Computed values

- MgZnGeO4 in Cmc21, orthorhombic: rigid-ion Morse (force field) (remark: doubtful: the cell and its end members may not have kept one structure) mixing energy relative to Mg2GeO4 and Zn2GeO4 in the Cmc21 structure 9.156 meV/atom